DFT results

We ran PBEsol+DMFT on orthorhombic CrMoC (space group Ima2, No. 46) and found that its long-time d-shell moment in the paramagnet (maximum over sites) is 0.325 μ_B, its instantaneous d-shell moment (maximum over sites) is 1.942 μ_B and its quasiparticle mass enhancement is 1.255.
We ran PBEsol+DMFT on Heusler MnCo2Si (space group Fm-3m, No. 225) and found that its long-time d-shell moment in the paramagnet (maximum over sites) is 3.299 μ_B and its instantaneous d-shell moment (maximum over sites) is 3.499 μ_B.
When the (0001) surface plane of trigonal Fe7Co2 (space group P-3m1, No. 164) (14.6 Å thick film) is calculated with PBEsol+DMFT, the long-time d-shell moment in the paramagnet (maximum over sites) is 2.676 μ_B and the instantaneous d-shell moment (maximum over sites) is 2.838 μ_B.
We ran PBEsol+DMFT on monoclinic HfVS2Se2 (space group Cm, No. 8) and found that its long-time d-shell moment in the paramagnet (maximum over sites) is 1.042 μ_B and its instantaneous d-shell moment (maximum over sites) is 1.984 μ_B.
We ran PBEsol+DMFT on tetragonal Fe3RhCo2 (space group P4/mmm, No. 123) and found that its long-time d-shell moment in the paramagnet (maximum over sites) is 2.567 μ_B and its instantaneous d-shell moment (maximum over sites) is 2.791 μ_B.
We ran PBEsol+DMFT on manganese incorporated on the iron sublattice (next to 8 Fe) in cubic Fe3Ir (space group Fm-3m, No. 225) (site fraction 1/24) and found that its long-time d-shell moment in the paramagnet (maximum over sites) is 3.280 μ_B and its instantaneous d-shell moment (maximum over sites) is 3.528 μ_B.
We ran PBEsol+DMFT on CaRu2O6 (space group P-31m) and found that its long-time d-shell moment in the paramagnet (maximum over sites) is 0.872 μ_B and its instantaneous d-shell moment (maximum over sites) is 1.895 μ_B.
We ran PBEsol+DMFT on hafnium incorporated on the zirconium sublattice in rhombohedral CrZrCN (space group R3m, No. 160) (25% Hf-doped) (remark: not the ground state) and found that its long-time d-shell moment in the paramagnet (maximum over sites) is 2.622 μ_B and its instantaneous d-shell moment (maximum over sites) is 2.974 μ_B.
When IrRhAl2 (space group Fm-3m) is calculated with PBEsol+DMFT, the long-time d-shell moment in the paramagnet (maximum over sites) is 0.055 μ_B, the instantaneous d-shell moment (maximum over sites) is 1.130 μ_B and the quasiparticle mass enhancement is 1.056.
We ran PBEsol+DMFT on fluorine incorporated on the nitrogen sublattice in rhombohedral TiZrCN (space group R3m, No. 160) (site fraction 1/7) and found that its long-time d-shell moment in the paramagnet (maximum over sites) is 0.066 μ_B and its instantaneous d-shell moment (maximum over sites) is 1.492 μ_B.
When a neutral missing sulfur atom in cubic Mn2GeS4 (space group Fd-3m, No. 227) (supercell of 28 atoms) is calculated with PBEsol+DMFT, the long-time d-shell moment in the paramagnet (maximum over sites) is 4.486 μ_B and the instantaneous d-shell moment (maximum over sites) is 4.533 μ_B.
When a slab cut parallel to the (001) plane of Pd2Al (ca. 15 Å thick, outermost palladium exchanged for silver) is calculated with PBEsol+DMFT, the long-time d-shell moment in the paramagnet (maximum over sites) is 0.007 μ_B, the instantaneous d-shell moment (maximum over sites) is 0.658 μ_B and the quasiparticle mass enhancement is 1.011.